At the hybrid DFT (HSE06) level, holmium hydride oxide (space group F-43m) (remark: 4f levels left out) shows a computed energy band gap of 5.08 eV.

At the DD-r2SCANH with spin-orbit coupling level, strontium hydroxyfluoride (space group Cm) shows a computed energy band gap of 9.47 eV.

At the DFT (r2SCAN) level, rubidium hexafluorotitanate (space group P-3m1) shows a computed energy band gap of 5.53 eV.

According to hybrid DFT (HSE06), TlInO₂Cl₂ (space group Pmm2) has a computed energy band gap of 2.56 eV.